- interface between LaOs₂ and GaN(0001): r2SCAN with HSE06 band edges (remark: this method failed its lab check) Schottky barrier height for electrons 0.37 eV, Schottky barrier height for holes 2.79 eV